According to DFT (r2SCAN), a defect pair of a silicon substitutional on aluminum and a carbon substitutional on oxygen in alpha-alumina in No. 167 (charge -1, atom: Al with 1 C at 1.86 Å and 5 O at 1.89 to 2.06 Å, 1.9 Å from the defect) has a ground-state q_Bader(Al) of 2.45 e and a change in Al Bader charge relative to the perfect crystal of -0.06 e.